First-principles data

Task: estimate the PBEsol result for LiInS2 in I-42d, No. 122 (with the lattice vectors of LiInSe2).
Answer: orientationally averaged effective hole mass (harmonic average) 0.630 m₀